Computed values

| Compound | Symmetry | Theory | Remark | Net magnetic moment [μB/atom] |
|---|---|---|---|---|
| SrPdAl | Pbcm | r²SCAN | - | 0.00 |
| Cu16Fe7PdSn8Se32 | I-42m | r²SCAN | the magnetic order is undecided | 0.16 |
| PbMg7Ga16Te16Se16 | C2 | HSEsol | - | 0.00 |
| TiPd2Cu | I4/mmm | r²SCAN | - | 0.00 |
| Pb6SnO8 | F-43m | r²SCAN | - | 0.00 |
| Y7SbS5 | Cmcm | r2SCAN+rVV10 | - | 0.03 |
| Y8Sc7InO24 | P-1 | r2SCAN0 | - | 0.00 |
| Nb2SiC | P63/mmc | r²SCAN | - | 0.00 |